DFT results

Formula  Case  Theory  Remark  Enthalpy of mixing from the two-dimensional end members Ga2TeSe and Ga2TeS of the same structure type [meV per atom]
Ga6Te3SeS2  2D slab  GGA-PBE  doubtful: the cell and its end members may not have kept one structure  -1.584